Simulation summary

CoFe4Te4 [Pmm2], double counting: fixed, bands: r2scan, kelvin: 600 by r2SCAN+DMFT at 600 K with a fixed double counting, paramagnetic, with an assumed rate for phonons → resistivity at 600 K by DMFT 353 μΩ cm, paramagnet's Seebeck coefficient at 600 K by DMFT -17 μV/K
Ni3Sn [P63/mmc], double counting: fixed, bands: r2scan, kelvin: 600 by r2SCAN+DMFT at 600 K with a fixed double counting, paramagnetic, with an assumed rate for phonons (remark: with mostly assumed scattering) → resistivity at 600 K by DMFT 36 μΩ cm, Seebeck coefficient at 600 K by DMFT -44 μV/K
RuO2H [P2_1] by r2SCAN+DMFT at 600 K, paramagnetic, with an assumed rate for phonons (remark: with mostly assumed scattering) → resistivity at 600 K by DMFT 971 μΩ cm, Seebeck coefficient at 600 K by DMFT -69 μV/K
LaCu3O4 [Pm-3n], double counting: following, bands: r2scan, kelvin: 600 by r2SCAN+DMFT at 600 K, paramagnetic, with an assumed rate for phonons (remark: with mostly assumed scattering) → resistivity at 600 K by DMFT 133 μΩ cm, Seebeck coefficient at 600 K by DMFT 2 μV/K
Y2MnCo3 [R-3m], double counting: fixed, bands: r2scan, kelvin: 600 by r2SCAN+DMFT at 600 K with a fixed double counting, paramagnetic, with an assumed rate for phonons → resistivity at 600 K by DMFT 124 μΩ cm, paramagnet's Seebeck coefficient at 600 K by DMFT 0.0 μV/K
CrB-type YCo, double counting: fixed, bands: r2scan, kelvin: 600 by r2SCAN+DMFT at 600 K with a fixed double counting, paramagnetic, with an assumed rate for phonons (remark: with mostly assumed scattering) → resistivity at 600 K by DMFT 111 μΩ cm, Seebeck coefficient at 600 K by DMFT -12 μV/K
W6Fe7 [R-3m], double counting: fixed, bands: r2scan, kelvin: 600 by r2SCAN+DMFT at 600 K with a fixed double counting, paramagnetic, with an assumed rate for phonons → resistivity at 600 K by DMFT 75 μΩ cm
Li3Mn3Sn2 [P-3m1] by r2SCAN+DMFT at 600 K with a fixed double counting, paramagnetic, with an assumed rate for phonons → resistivity at 600 K by DMFT 273 μΩ cm, paramagnet's Seebeck coefficient at 600 K by DMFT 11 μV/K
Y2Ir2O7 [Fd-3m], double counting: following, bands: r2scan, kelvin: 600 by r2SCAN+DMFT at 600 K, paramagnetic, with an assumed rate for phonons → resistivity at 600 K by DMFT 437 μΩ cm
FeCoSi4 [Cmce], double counting: fixed, bands: r2scan, kelvin: 600 by r2SCAN+DMFT at 600 K with a fixed double counting, paramagnetic, with an assumed rate for phonons (remark: with mostly assumed scattering) → resistivity at 600 K by DMFT 126 μΩ cm, Seebeck coefficient at 600 K by DMFT -42 μV/K
Fe3Se [Pmmn], double counting: fixed, bands: r2scan, kelvin: 600 by r2SCAN+DMFT at 600 K with a fixed double counting, paramagnetic, with an assumed rate for phonons → resistivity at 600 K by DMFT 178 μΩ cm, paramagnet's Seebeck coefficient at 600 K by DMFT -1 μV/K
VO2 [Pbcn], double counting: following, bands: r2scan, kelvin: 600 by r2SCAN+DMFT at 600 K, paramagnetic, with an assumed rate for phonons → resistivity at 600 K by DMFT 417 μΩ cm